[PET-OMat-S (machine-learned potential)] Mo4Pd4AgAu3 [C2, No. 5] (remark: without LO-TO splitting): ω_max(Γ) = 214 cm-1
[r²SCAN+rVV10] MnS [R-3m, No. 166], at the lattice parameters of MnSe: harmonic average of the effective mass of holes over crystal directions = 0.430 m_0, maximum site-projected spin moment = 4.441 μB [experiment: unstrained MnS (α, Fm-3m): ordered moment = 5 μB (for Mn, low temperature, neutron diffraction)]
[rev-vdW-DF2] GeP [P-3m1]: Hill-averaged shear modulus GH = 32.14 GPa, E_Hill = 77.35 GPa, single-crystal elastic constant C11 = 136.0 GPa, single-crystal elastic constant C12 = 29.90 GPa, single-crystal elastic constant C13 = 27.35 GPa, single-crystal elastic constant C33 = 34.87 GPa
[N12] HfZr4C4N [I4/mmm, No. 139]: E_f = -1.05 eV/atom
[DFT-PBEsol] SiO2 [P21, No. 4] (remark: doubtful): harmonic average of the effective mass of holes over crystal directions = 2.370 m_0
[PBEsol+DMFT] GeNi6Ga [P4/mmm, No. 123]: largest paramagnetic-state d-shell local moment at long times = 0.155 μB, largest instantaneous d-shell magnetic moment = 1.017 μB, mass enhancement factor = 1.646
[optB88-vdW] Cu10AlIn [P-62m], -2% biaxial strain in the (0001) plane: density of states within about 0.4 eV of the Fermi energy = 0.272 states/eV per atom
[PET-MAD-S 1.6+D3(BJ) (machine-learned potential)] Sn3ZrS4Se4 [P2/m, No. 10]: Hill-averaged shear modulus GH = 19.80 GPa, E_Hill = 50.01 GPa, ν_VRH = 0.263
[DFT-PBEsol] HfMoTa2Si4 [Pmmm]: E_f = -0.29 eV/atom
[PBEsol+D3(BJ)] Ga3PNSb [P3m1] (remark: doubtful): density of states within about 0.2 eV of the Fermi energy = 0.175 states/eV per atom
[DFT (r2SCAN)] Pd3Ni3Ag2AuSn6 [R3, No. 146]: E_f = -0.24 eV/atom
[r²SCAN+D3(BJ)-ATM] C6H12AgN2O8 [P-1, No. 2], (001) in-plane biaxial strain of +2.4%, no out-of-plane cell relaxation: computed band gap = 0.00 eV
[MACE-MPA-0 (machine-learned potential)] Cu2ZnGeTe4 [Aem2, No. 39]: Hill-averaged shear modulus GH = 17.33 GPa, E_Hill = 45.98 GPa, maximum zone-centre vibrational frequency of the computational cell = 192.9 cm-1, energy difference ΔE with respect to the I-42m ordered configuration = 3.590 meV per atom, ν_VRH = 0.327, vL (polycrystal) = 3.445 km s⁻¹
[r²SCAN+D3(BJ)] C8H6N2O2S4 [P-1, No. 2], at a pressure of 1.5 GPa: harmonic average of the effective mass of holes over crystal directions = 0.616 m_0
[MS-PBEl] ordered Ba0.25Ca0.75Se [Cmmm, No. 65]: harmonic average of the effective mass of holes over crystal directions = 0.484 m_0
[PET-OMat-S (machine-learned potential)] MnFe4Pd2Ni [P4/mmm, No. 123]: Hill-averaged shear modulus GH = 89.66 GPa, E_Hill = 231.0 GPa, single-crystal elastic constant C11 = 350.0 GPa, single-crystal elastic constant C12 = 70.21 GPa, single-crystal elastic constant C13 = 127.0 GPa, single-crystal elastic constant C33 = 285.3 GPa
[DFT (r2SCAN)] CdSnZn2Te4 [Aem2, No. 39]: conduction-band effective mass = 0.23 m_0
[DFT-PBEsol] MnIrCoPb [F-43m, No. 216], at the lattice parameters of MnIrCoGe: bulk modulus B0 = 393 GPa
[DFT-PBEsol] FeAl5Cd [Ama2]: density of states within about 0.4 eV of the Fermi energy = 0.339 states/eV per atom
[DFT-PBEsol] YGe2 [I41/amd, No. 141], biaxially strained by -2% in the (001) plane: density of states within about 0.2 eV of the Fermi energy = 0.355 states/eV per atom, elastic strain energy = 8.833 meV per atom, mean biaxial stress (tension positive) = -3.390 GPa
[DFT (r2SCAN)] Rb2Sn2PBi [P3m1, No. 156]: Hill-averaged shear modulus GH = 13.18 GPa, E_Hill = 33.63 GPa, single-crystal elastic constant C11 = 42.38 GPa, single-crystal elastic constant C12 = 18.95 GPa, single-crystal elastic constant C13 = 16.24 GPa, single-crystal elastic constant C33 = 38.28 GPa
[DFT (r2SCAN)] Sc5PSe4 [I4/m], at 2 GPa: V/N = 19.8 Å^3/atom
[hybrid DFT (HSE06)] BaSiOSe2 [P212121, No. 19], at the lattice parameters of SrSiOSe2: computed band gap = 3.88 eV
[DFT (r2SCAN)] wurtzite MgTe [P63mc], -1.5% uniaxial strain along [11-20]: conduction-band effective mass = 0.19 m_0
[PBEsol+SOC] CoPd2 [Immm]: computed band gap = 0.00 eV
[DFT (r2SCAN)] Ti6PtIn [Pm-3, No. 200], at a pressure of 3 GPa: density of states within about 0.2 eV of the Fermi energy = 1.054 states/eV per atom
[DFT (r2SCAN)] Hf3TiPd12 [P-3m1]: V/N = 15.5 Å^3/atom
[DFT (r2SCAN)] LuOF [R-3m, No. 166], at the lattice parameters of DyOF: Hill-averaged shear modulus GH = 56.64 GPa, E_Hill = 144.8 GPa, single-crystal elastic constant C11 = 201.9 GPa, single-crystal elastic constant C12 = 75.41 GPa, single-crystal elastic constant C13 = 75.07 GPa
[SevenNet-0 (machine-learned potential)] InAlO3 [Pm-3m, No. 221]: E_f = -1.89 eV/atom
[DFT-PBEsol] SiSb3 [R-3m]: density of states within about 0.2 eV of the Fermi energy = 0.405 states/eV per atom
[DFT-PBEsol] Pd3CoPtNi5 [Pm, No. 6], biaxially strained by +3% in the (001) plane: net magnetization = 0.67 μ_B/atom
[hybrid DFT (HSE06)] ReO3 [P6/mmm, No. 191]: computed band gap = 0.00 eV [experiment: ReO3 (phase not stated): band gap = 0 eV (metallic, no gap)]